Calculations on ClF$_3$ on the bare ruthenium (0001) surface (coverage 0.99 per nm², reacted: split into Cl (on Ru) and 3 × F (on Ru), 3 Cl-F bonds opened) with r2SCAN+rVV10 yield a shortest bond from adsorbate Cl to surface Ru of 2.45 Å and a shortest bond from adsorbate F to surface Ru of 2.22 Å.